r²SCAN+D3(BJ) predicts that a C-on-N substitution (C_N) (next to 2 In, 2 Sc and 2 Y) in ordered YSc₁.₅In₁.₅N₄ [P4̄m2, No. 115] (1/16 substitution) has a theoretical gap between the highest occupied and lowest unoccupied levels of 0.000 eV.
DFT (LDA) gives a F-on-O substitution (F_O) (next to 2 Al and 2 Ga) in CuGa₃Al₂O₈ [Imm2, No. 44] (1/16 substitution) a theoretical gap between the highest occupied and lowest unoccupied levels of 0.000 eV.